{"formula": "MgAl2SbAsSe4", "sg": "P3m1", "case": "interstitial H", "xc": "r2SCAN+rVV10, against HSE06's band edges", "donor energy level below the bottom of the conduction band [eV]": 1.21, "acceptor energy level E_A measured from the top of the valence band [eV]": 0.73, "deepest defect level measured from the nearest band edge [eV]": 0.73, "H⁺ interstitial formation energy at the valence band edge [eV]": 0.66}
{"formula": "CuLi3S2", "sg": "P4_2/mcm", "case": "Ni substitutional on Cu", "xc": "r2SCAN, against HSE06's band edges", "donor energy level below the bottom of the conduction band [eV]": 2.24, "deepest defect level measured from the nearest band edge [eV]": 0.94, "acceptor energy level E_A measured from the top of the valence band [eV]": 2.16, "classical carrier capture barrier ΔE_b [eV]": 1.24, "peak position of the acceptor luminescence band [eV]": 1.63}
{"formula": "KGeBr3", "sg": "Pnma", "case": "interstitial H", "xc": "r2SCAN, against HSE06's band edges", "donor energy level below the bottom of the conduction band [eV]": 1.32, "acceptor energy level E_A measured from the top of the valence band [eV]": 0.30, "deepest defect level measured from the nearest band edge [eV]": 0.30, "H⁺ interstitial formation energy at the valence band edge [eV]": 0.69}
{"formula": "Na3SbO", "sg": "P21", "case": "interstitial H", "xc": "r2SCAN+rVV10, against HSE06's band edges", "donor energy level below the bottom of the conduction band [eV]": 0.74, "acceptor energy level E_A measured from the top of the valence band [eV]": 0.58, "deepest defect level measured from the nearest band edge [eV]": 0.58, "H⁺ interstitial formation energy at the valence band edge [eV]": 0.75}
{"formula": "TaGaSr2O6", "sg": "I4/m", "case": "Na substitutional on Sr", "xc": "r2SCAN, against HSE06's band edges", "donor energy level below the bottom of the conduction band [eV]": 5.19, "E_A − E_V of the dopant [eV]": 0.66, "deepest defect level measured from the nearest band edge [eV]": 0.66}
{"formula": "modified spinel Mg2SiO4", "case": "interstitial Na atom", "xc": "r2SCAN, against HSE06's band edges", "donor energy level below the bottom of the conduction band [eV]": 1.19, "deepest defect level measured from the nearest band edge [eV]": 1.19}
{"formula": "Li3Mg2Zn7In3Se2S13", "sg": "P1", "case": "P on S's site", "xc": "r2SCAN, against HSE06's band edges", "donor energy level below the bottom of the conduction band [eV]": 2.37, "acceptor energy level E_A measured from the top of the valence band [eV]": 0.60, "deepest defect level measured from the nearest band edge [eV]": 0.60}
{"formula": "Cd2MgCs2Te4", "sg": "Ibam", "case": "Na substitutional on Cd", "xc": "r2SCAN+rVV10, against HSE06's band edges", "donor energy level below the bottom of the conduction band [eV]": 2.28, "E_A − E_V of the dopant [eV]": 0.52, "deepest defect level measured from the nearest band edge [eV]": 0.52}
{"formula": "Sn2CaLi2Te4", "sg": "R-3m", "case": "interstitial H atom", "xc": "r2SCAN, against HSE06's band edges", "donor energy level below the bottom of the conduction band [eV]": 1.14, "acceptor energy level E_A measured from the top of the valence band [eV]": 0.44, "deepest defect level measured from the nearest band edge [eV]": 0.44, "H⁺ interstitial formation energy at the valence band edge [eV]": 1.47}
{"formula": "BaTa2O6", "sg": "Pbam", "case": "interstitial H", "xc": "r2SCAN, against HSE06's band edges", "donor energy level below the bottom of the conduction band [eV]": 0.62, "acceptor energy level E_A measured from the top of the valence band [eV]": 3.81, "deepest defect level measured from the nearest band edge [eV]": 0.62, "formation energy of H_i⁺ at the VBM relative to H2 gas [eV]": -2.05}
{"formula": "ordered BeGe0.5Si0.5N2", "sg": "Pc", "case": "B substitutional on Si", "xc": "r2SCAN, against HSE06's band edges", "donor energy level below the bottom of the conduction band [eV]": 5.06, "boron acceptor ionization energy [eV]": 1.01, "deepest defect level measured from the nearest band edge [eV]": 1.01}
{"formula": "BeGeAs2", "sg": "I-42d", "case": "interstitial H", "xc": "r2SCAN, against HSE06's band edges", "donor energy level below the bottom of the conduction band [eV]": 0.34, "acceptor energy level E_A measured from the top of the valence band [eV]": 0.96, "deepest defect level measured from the nearest band edge [eV]": 0.34, "H⁺ interstitial formation energy at the valence band edge [eV]": 1.48}
{"formula": "wurtzite-derived ZnSiN2", "case": "Zn self-interstitial", "xc": "r2SCAN, against HSE06's band edges", "donor energy level below the bottom of the conduction band [eV]": 1.03, "deepest defect level measured from the nearest band edge [eV]": 1.24}
{"formula": "inverse spinel Mg2SnO4", "sg": "Imma", "case": "Mn on Sn's site", "xc": "r2SCAN, against HSE06's band edges", "donor energy level below the bottom of the conduction band [eV]": 3.67, "acceptor energy level E_A measured from the top of the valence band [eV]": 3.49, "depth of the deepest Mn level [eV]": 0.98}
{"formula": "SnMgCaTe3", "sg": "P3m1", "case": "interstitial H atom", "xc": "r2SCAN+rVV10, against HSE06's band edges", "donor energy level below the bottom of the conduction band [eV]": 1.01, "acceptor energy level E_A measured from the top of the valence band [eV]": 0.17, "deepest defect level measured from the nearest band edge [eV]": 0.17, "H⁺ interstitial formation energy at the valence band edge [eV]": 1.72}
{"formula": "SrGeSi5N8", "sg": "Cm", "case": "B substitutional on Si", "xc": "r2SCAN, against HSE06's band edges", "donor energy level below the bottom of the conduction band [eV]": 3.48, "acceptor energy level E_A measured from the top of the valence band [eV]": 1.54, "deepest defect level measured from the nearest band edge [eV]": 1.54}
{"formula": "(COS)(CO2)5", "sg": "P21", "case": "N on O's site", "xc": "r2SCAN+rVV10, against HSE06's band edges", "donor energy level below the bottom of the conduction band [eV]": 5.49, "acceptor energy level E_A measured from the top of the valence band [eV]": 3.15, "deepest defect level measured from the nearest band edge [eV]": 3.15, "peak position of the acceptor luminescence band [eV]": 2.81, "classical carrier capture barrier ΔE_b [eV]": 5.26}
{"formula": "sinhalite (AlMgBO4)", "case": "N substitutional on O", "xc": "r2SCAN, against HSE06's band edges", "donor energy level below the bottom of the conduction band [eV]": 6.76, "acceptor energy level E_A measured from the top of the valence band [eV]": 2.96, "depth of the deepest N level [eV]": 2.96}
{"formula": "InAl3N4", "sg": "Pmn21", "case": "F on N's site", "xc": "r2SCAN, against HSE06's band edges", "donor energy level below the bottom of the conduction band [eV]": 1.20, "depth of the deepest F level [eV]": 1.21}
{"formula": "MgDyCsSe3", "sg": "Cmcm", "case": "As substitutional on Se", "xc": "r2SCAN, against HSE06's band edges", "remark": "4f levels left out", "donor energy level below the bottom of the conduction band [eV]": 2.99, "E_A − E_V of the dopant [eV]": 0.97, "deepest defect level measured from the nearest band edge [eV]": 0.97}
{"formula": "GaAl6Sb7", "sg": "P63", "case": "interstitial H", "xc": "r2SCAN+rVV10, against HSE06's band edges", "donor energy level below the bottom of the conduction band [eV]": 1.10, "acceptor energy level E_A measured from the top of the valence band [eV]": 0.39, "deepest defect level measured from the nearest band edge [eV]": 0.39, "H⁺ interstitial formation energy at the valence band edge [eV]": 1.57}
{"formula": "InBe2LiTe4", "sg": "I-42m", "case": "interstitial H atom", "xc": "r2SCAN+rVV10, against HSE06's band edges", "donor energy level below the bottom of the conduction band [eV]": 1.23, "acceptor energy level E_A measured from the top of the valence band [eV]": 0.84, "deepest defect level measured from the nearest band edge [eV]": 0.84, "H⁺ interstitial formation energy at the valence band edge [eV]": 1.15}
{"formula": "orthorhombic HfCaO3", "sg": "Pnma", "case": "interstitial Cu atom", "xc": "r2SCAN, against HSE06's band edges", "donor energy level below the bottom of the conduction band [eV]": 1.08, "acceptor energy level E_A measured from the top of the valence band [eV]": 5.07, "deepest defect level measured from the nearest band edge [eV]": 2.04}
{"formula": "Al2Ca3P4", "sg": "C2/c", "case": "interstitial Ga atom", "xc": "r2SCAN, against HSE06's band edges", "donor energy level below the bottom of the conduction band [eV]": 0.40, "acceptor energy level E_A measured from the top of the valence band [eV]": 1.53, "deepest defect level measured from the nearest band edge [eV]": 0.68}
{"formula": "Be7HgTe8", "sg": "C2", "case": "interstitial H atom", "xc": "r2SCAN, against HSE06's band edges", "donor energy level below the bottom of the conduction band [eV]": 1.58, "deepest defect level measured from the nearest band edge [eV]": 0.82, "acceptor energy level E_A measured from the top of the valence band [eV]": 0.82, "H⁺ interstitial formation energy at the valence band edge [eV]": 1.23}
{"formula": "Ruddlesden-Popper TiSr2O4", "sg": "I4/mmm", "case": "interstitial Cl atom", "xc": "r2SCAN, against HSE06's band edges", "donor energy level below the bottom of the conduction band [eV]": 1.95}
{"formula": "zincblende BePo", "sg": "F-43m", "case": "interstitial H atom", "xc": "r2SCAN+rVV10, against HSE06's band edges", "donor energy level below the bottom of the conduction band [eV]": 1.80, "acceptor energy level E_A measured from the top of the valence band [eV]": 0.41, "deepest defect level measured from the nearest band edge [eV]": 0.41, "H⁺ interstitial formation energy at the valence band edge [eV]": 1.62}
{"formula": "Al4Ga3SbAs4P2", "sg": "Imm2", "case": "interstitial H atom", "xc": "r2SCAN, against HSE06's band edges", "donor energy level below the bottom of the conduction band [eV]": 1.07, "acceptor energy level E_A measured from the top of the valence band [eV]": 0.07, "deepest defect level measured from the nearest band edge [eV]": 0.07, "formation energy of H_i⁺ at the VBM relative to H2 gas [eV]": 1.84}
{"formula": "BeCuAgSiTe4", "sg": "I-4", "case": "interstitial H atom", "xc": "r2SCAN, against HSE06's band edges", "donor energy level below the bottom of the conduction band [eV]": 0.60, "acceptor energy level E_A measured from the top of the valence band [eV]": 0.15, "deepest defect level measured from the nearest band edge [eV]": 0.15, "H⁺ interstitial formation energy at the valence band edge [eV]": 1.59}
{"formula": "InI", "sg": "Cmcm", "case": "interstitial H atom", "xc": "r2SCAN, against HSE06's band edges", "remark": "relaxed again to a volume 10% larger than its try's", "donor energy level below the bottom of the conduction band [eV]": 0.70, "acceptor energy level E_A measured from the top of the valence band [eV]": 1.06, "deepest defect level measured from the nearest band edge [eV]": 0.70, "H⁺ interstitial formation energy at the valence band edge [eV]": 0.79}